{"compound": "monoclinic CdSe2TeZn2", "space_group": "Cc", "method": "r²SCAN+rVV10", "B_0 [GPa]": 56}
{"compound": "monoclinic In4Te9Zn3", "space_group": "C2", "method": "r²SCAN+rVV10", "B_0 [GPa]": 33}
{"compound": "monoclinic Ba2CoN2Ni", "space_group": "C2/m", "method": "DFT (r2SCAN)", "B_0 [GPa]": 53}
{"compound": "tetragonal Ca7Co8LaN8", "space_group": "I-4m2", "method": "DFT (r2SCAN)", "B_0 [GPa]": 106}
{"compound": "Nb4GaC2", "space_group": "Cmcm", "method": "DFT (r2SCAN)", "B_0 [GPa]": 224}
{"compound": "monoclinic O4TiV2", "space_group": "P2/m", "method": "r²SCAN+U", "B_0 [GPa]": 142}
{"compound": "MnNi4Al6", "space_group": "Immm", "method": "DFT-PBEsol", "B_0 [GPa]": 151}
{"compound": "trigonal Cu5FeO13Rh6", "space_group": "P3m1", "method": "r²SCAN+U", "B_0 [GPa]": 190}
{"compound": "monoclinic O8Ru3", "space_group": "P2_1/c", "method": "DFT (r2SCAN)", "B_0 [GPa]": 142}
{"compound": "tetragonal Be3NiO", "space_group": "P-4m2", "method": "DFT (r2SCAN)", "B_0 [GPa]": 161}
{"compound": "KTi(CN2)2", "space_group": "P-3m1", "method": "DFT (r2SCAN)", "B_0 [GPa]": 77}
{"compound": "rhombohedral Al2Be7CuMn2", "space_group": "R-3m", "method": "DFT-PBEsol", "B_0 [GPa]": 143}
{"compound": "rhombohedral AgAlCo6", "space_group": "R-3m", "method": "DFT (r2SCAN)", "B_0 [GPa]": 171}
{"compound": "NiV2O6", "space_group": "P-1", "method": "r²SCAN+U", "B_0 [GPa]": 108}
{"compound": "orthorhombic CaN12NaNi2Ti8", "space_group": "Pmma", "method": "DFT (r2SCAN)", "B_0 [GPa]": 210}
{"compound": "hexagonal CaILiSe", "space_group": "P6_3mc", "method": "DFT (r2SCAN)", "B_0 [GPa]": 26}
{"compound": "monoclinic MgO2V", "space_group": "C2/m", "method": "r²SCAN+U", "B_0 [GPa]": 175}
{"compound": "tetragonal Ag2CdPbTe4", "space_group": "I-4", "method": "r²SCAN+rVV10", "B_0 [GPa]": 42}
{"compound": "orthorhombic CoRhSi", "space_group": "Pnma", "method": "DFT (r2SCAN)", "B_0 [GPa]": 222}
{"compound": "monoclinic F7N3Ni2O3", "space_group": "Cm", "method": "r²SCAN+rVV10", "B_0 [GPa]": 64}
{"compound": "hexagonal FeNZr2", "space_group": "P6_3/mmc", "method": "DFT (r2SCAN)", "B_0 [GPa]": 138}
{"compound": "tetragonal B2In3Ir12W", "space_group": "P-4m2", "method": "DFT (r2SCAN)", "B_0 [GPa]": 287}
{"compound": "monoclinic AlCoCs4Cu4F24Li2", "space_group": "P2/m", "method": "r²SCAN+U", "B_0 [GPa]": 53}
{"compound": "monoclinic AsB2", "space_group": "C2/m", "method": "r²SCAN+rVV10", "B_0 [GPa]": 66}
{"compound": "tetragonal AlLiMg2Te4", "space_group": "I-42m", "method": "r²SCAN+rVV10", "B_0 [GPa]": 35}
{"compound": "orthorhombic Co2La3Sn6Tl", "space_group": "Cmmm", "method": "DFT (r2SCAN)", "B_0 [GPa]": 71}
{"compound": "triclinic CsF22Fe3Ti3", "space_group": "P1", "method": "r²SCAN+U", "B_0 [GPa]": 19}
{"compound": "monoclinic CuNi4O5", "space_group": "C2/m", "method": "r²SCAN+U", "B_0 [GPa]": 206}
{"compound": "Ti12MnAl3", "space_group": "P-6m2", "method": "DFT (r2SCAN)", "B_0 [GPa]": 114}
{"compound": "tetragonal Al8Mg17Ni8O17Si", "space_group": "P4/mmm", "method": "DFT (r2SCAN)", "B_0 [GPa]": 167}
{"compound": "rhombohedral CaMgO4V2", "space_group": "R-3m", "method": "r²SCAN+U", "B_0 [GPa]": 159}
{"compound": "trigonal BaNi9", "space_group": "P-3", "method": "DFT (r2SCAN)", "B_0 [GPa]": 66}